First-principles data

the gas-phase dissociative electron attachment e⁻ + Hdmpd → CH3CCHC(CH2)CH3⁻ + CH3 (parent molecule: 2,4-dimethyl-1,3-pentadiene) was studied in B2GP-PLYP-D3(BJ)//ωB97X-D3(BJ) (remark: not checked against measurements), where its thermochemical threshold energy at 0 K equals 3.04 eV.